Within r²SCAN+rVV10, P-4m2 InGaP2(112) [zincblende (110)] on Fd-3m Si(100), fit 4 is found to have a separation work of 1.69 J m-2, a shortest film–substrate distance of 2.28 angstrom and a potential step due to the interface dipole of -0.210 eV.
I4/mcm KInTe2(100) on P-3m1 BaMg2P2(0001) was studied in r²SCAN+rVV10, where its separation work equals 0.358 J m-2, its shortest film–substrate distance equals 2.89 angstrom and its potential step due to the interface dipole equals 0.0414 eV.